First-principles data

formula	symmetry	method	result
orthorhombic RhPdPt₁₄	Amm2	r2SCAN meta-GGA	average Rh Bader charge 0.30 e; average Pd Bader charge 0.15 e; average Pt Bader charge -0.03 e
orthorhombic Cs₂KU₂O₇	Cmcm	r²SCAN+U	average Cs Bader charge 0.85 e; average K Bader charge 0.86 e; average U Bader charge 2.91 e; average O Bader charge -1.20 e
FrBi(SO4)2	R-3	r2SCAN meta-GGA	average Fr Bader charge 0.95 e; average Bi Bader charge 2.21 e; average S Bader charge 4.06 e; average O Bader charge -1.41 e
tetragonal SrLa₃In₄	P4/mmm	r2SCAN meta-GGA	average Sr Bader charge 1.26 e; average La Bader charge 1.21 e; average In Bader charge -1.22 e
Y7O6F9	C2	r2SCAN meta-GGA	average Y Bader charge 2.30 e; average O Bader charge -1.43 e; average F Bader charge -0.84 e
tetragonal Pd₉AuTe₂	P4/mmm	r2SCAN meta-GGA	average Pd Bader charge -0.07 e; average Au Bader charge -0.21 e; average Te Bader charge 0.41 e
tetragonal Sr₂Al₇Ge	P4mm	r2SCAN meta-GGA	average Sr Bader charge 1.35 e; average Al Bader charge -0.06 e; average Ge Bader charge -2.25 e
orthorhombic MnSn₂S₃	Pnma	r²SCAN+rVV10	average Mn Bader charge 1.18 e; average Sn Bader charge 1.06 e; average S Bader charge -1.10 e
MgMn3Se4	Pmn21	r²SCAN+rVV10	average Mg Bader charge 1.65 e; average Mn Bader charge 1.13 e; average Se Bader charge -1.26 e
tetragonal FrPbSn	P4/nmm	r2SCAN meta-GGA	average Fr Bader charge 0.67 e; average Pb Bader charge -0.14 e; average Sn Bader charge -0.53 e
cubic TaSi	P2₁3	r2SCAN meta-GGA	average Ta Bader charge 0.88 e; average Si Bader charge -0.88 e
hexagonal Sr₃RuN₃	P6₃/m	r2SCAN meta-GGA	average Sr Bader charge 1.38 e; average Ru Bader charge 0.58 e; average N Bader charge -1.50 e
triclinic C₆H₁₈FeHgN₄S₅Sb₂	P1̄	r²SCAN+rVV10	average S Bader charge -0.87 e
Cs2K3H5	C2/m	r²SCAN+rVV10	average Cs Bader charge 0.75 e; average K Bader charge 0.78 e; average H Bader charge -0.77 e
orthorhombic La₂PdAg	Amm2	r2SCAN meta-GGA	average La Bader charge 1.35 e; average Pd Bader charge -1.47 e; average Ag Bader charge -1.23 e
simple cubic Bi	-	r²SCAN+rVV10	average Bi Bader charge 0.00 e
cubic Fr₂RbCmCl₆	Fm3̄m	r²SCAN+rVV10	average Fr Bader charge 0.91 e; average Rb Bader charge 0.84 e; mean net atomic charge of curium from Bader analysis 2.04 e; average Cl Bader charge -0.78 e
rhombohedral DyGa₃	R3̄m	r2SCAN meta-GGA	average Dy Bader charge 1.41 e; average Ga Bader charge -0.47 e
tetragonal NiPt₂	I4/mmm	r2SCAN meta-GGA	average Ni Bader charge 0.50 e; average Pt Bader charge -0.25 e
tetragonal CaCl₂	-	r²SCAN+rVV10	average Ca Bader charge 1.61 e; average Cl Bader charge -0.81 e
orthorhombic SiS₂	I2₁2₁2₁	r2SCAN meta-GGA	average Si Bader charge 2.65 e; average S Bader charge -1.33 e
tetragonal CaLa₂Pd₄Ge₃	P4̄m2	r2SCAN meta-GGA	average Ca Bader charge 1.27 e; average La Bader charge 1.57 e; average Pd Bader charge -0.85 e; average Ge Bader charge -0.35 e
monoclinic MgSnF₄	C2	r²SCAN+rVV10	average Mg Bader charge 1.80 e; average Sn Bader charge 1.60 e; average F Bader charge -0.85 e
triclinic PbFe₂(P₂O₇)₂	P1̄	r²SCAN+U	average Pb Bader charge 1.57 e; average Fe Bader charge 2.08 e; average P Bader charge 3.89 e; average O Bader charge -1.52 e
C2H4N4	Cc	r²SCAN+rVV10	average C Bader charge 0.53 e; average H Bader charge 0.20 e; average N Bader charge -0.47 e
AgMn2S4	Fd-3m	r2SCAN meta-GGA	average Ag Bader charge 0.48 e; average Mn Bader charge 1.35 e; average S Bader charge -0.80 e
Hf3IrN	Cmcm	r2SCAN meta-GGA	average Hf Bader charge 1.54 e; average Ir Bader charge -2.64 e; average N Bader charge -1.98 e
triclinic BaCrSn₂F₈	P1̄	r²SCAN+U+rVV10	average Ba Bader charge 1.75 e; average Cr Bader charge 1.53 e; average Sn Bader charge 1.59 e; average F Bader charge -0.81 e
triclinic C₁₂H₁₂Br₆N₆Re	P1̄	r²SCAN+rVV10	average Re Bader charge 1.51 e; average C Bader charge 0.14 e; average N Bader charge -0.52 e; average H Bader charge 0.25 e; average Br Bader charge -0.52 e
Sr2Mg17	R-3m	r2SCAN meta-GGA	average Sr Bader charge 1.28 e
tetragonal Na₂NpBr₆	P4₂/mnm	r²SCAN+U	average Na Bader charge 0.88 e; average Np Bader charge 2.20 e; average Br Bader charge -0.66 e
ZnSbF5	Cc	r2SCAN meta-GGA	average Zn Bader charge 1.52 e; average Sb Bader charge 2.26 e; average F Bader charge -0.76 e